At the r2SCAN+U level, VFeSi2O6 [No. 60] shows a total magnetic moment per atom of 0.00 μ_B/atom. At the r2SCAN level, the Cr5B3 (112) surface [No. 140] (spin-paired calculation) shows a surface energy γ of 3.55 J/m^2. According to r2SCAN+rVV10, RbGdSi(CN2)4 [I-4] has an incompressibility of 27 GPa. According to r2SCAN+rVV10, MgAl2Se4 [I-4] has a ΔE_f of -1.15 eV atom⁻¹. According to r2SCAN, MoSi62Sb [No. 160] (remark: the magnetic order is undecided) has a max. atomic moment of 0.67 μ_B, a magnetization of 0.01 T and an energy gain of the FM state over the most stable alternative spin configuration of 3 meV per magnetic atom. At the r2SCAN level, Ti3FeMg2N6 [No. 74] shows a V/N of 9.6 Å³ per atom. At the r2SCAN0 level, Y3SrSi8CN13 [No. 143] shows a calculated direct band gap of 5.48 eV, a calculated fundamental gap including spin–orbit effects of 5.46 eV and an energy above the convex hull of competing phases of 14 meV atom⁻¹. At the r2SCAN level, ZrGe2 [I41/amd] shows a total magnetic moment per atom of 0.00 μ_B/atom.